* Cl11 La6 Rh1 in C2/m: r²SCAN+rVV10 me* 6.00 m_e
* Mg1 Rh4 Sr1 in F4̄3m: r2SCAN Rh 4d orbital occupancy per atom 8.4, occupied Rh 4d band center relative to the Fermi level -2.16 eV
* In2 La3 Zn1 in P3̄m1: r2SCAN real part of the dielectric function at 633 nm -1.6, Im(ε) at 633 nm 23
* As3 Ca1 F15 in P2₁2₁2₁: r2SCAN DOS effective mass md* of the conduction band 4.3 m_e, Nc at 300 K 2.2e+20 cm^-3, E_CB2 − E_CB1 0.00 eV, effective mass of a hole (m*h) 45 m_e, hole density-of-states effective mass 19 m_e, effective density of states in the valence band at 300 K 2e+21 cm^-3